First-principles data

## Al2Ga2AsSb3 (Pmm2)
PBEsol results
modulus of rigidity (Hill average): 32.19 GPa
aggregate Young's modulus Y (VRH): 81.12 GPa
ω_max(Γ) of the simulation cell: 332.8 1/cm
mixing enthalpy with respect to Pmm2 Ga4AsSb3 and Pmm2 Al4AsSb3: 4.602 meV/atom
Poisson's ratio (Hill): 0.260
empirically estimated Vickers hardness: 4.861 GPa

## CdSn3O4 (Amm2)
r²SCAN results
remark: doubtful: it includes the strain energy of another functional's geometry
formation energy from the elements: -1.32 eV atom⁻¹

## YAuS2 (R-3m)
r²SCAN results
calculated minimum vertical band gap: 2.832 eV

## Cs2AgGaF6 (Fm-3m)
r2SCAN+D3(BJ)-ATM results
mean electronic dielectric constant ε_∞: 2.529
polarization-averaged long-wavelength refractive index: 1.590
signed birefringence (n_ε − n_ω): 0.000

## HfZrBr8 (P2)
HSE06+D3 results
V/N: 34.7 Å^3/atom

## AuIn (Pnma)
rMS-RPBEl results
formation energy from the elements: -0.25 eV atom⁻¹
measured: AuIn (phase not stated): formation enthalpy -10.8 kcal/mol (298.15 K)

## Ag2Pd2AuSn (P1)
r²SCAN results
avg. distance from Pd to its 12 NNs: 2.890 Å

## MgZrN2 (R-3m)
HSE06 results
lattice constant a: 3.204 Å
lattice parameter c: 15.34 Å
D_calc: 5.243 g/cm³
average distance from each atom to its closest neighbor: 2.230 Å
avg. distance from Zr to its 6 NNs: 2.212 Å

## V2Ni3 (I4/mmm), cell parameters taken from V2Pd3
LDA results
electronic DOS in a window of about ±0.2 eV centered on the Fermi energy: 1.250 states/eV per atom

## MoPt3 (I4/mmm)
r2SCAN+rVV10 results
electronic DOS in a window of about ±0.2 eV centered on the Fermi energy: 0.709 states/eV per atom
⟨v_F⟩: 4.636 10⁵ m/s

## Zr2NbVW2 (C2/m)
optB86b-vdW results
electronic DOS in a window of about ±0.4 eV centered on the Fermi energy: 1.162 states/eV per atom

## CdZnGe2Sb4 (I-4)
LDA results
c44: 35.05 GPa
Poisson's ratio (Hill): 0.281
longitudinal acoustic velocity (polycrystalline average): 3.899 km s⁻¹
S-wave velocity of the polycrystalline material: 2.152 km s⁻¹
θ_D from elastic constants: 233.2 K